{"compound": "Mn2NiPtS4O16", "space_group": "C2/m", "method": "PBEsol", "remark": "doubtful: the cell and its end members may not have kept one structure", "energy of mixing from MnNiS2O8 and MnPtS2O8 in the P-3m1 structure [meV/atom]": 4.532}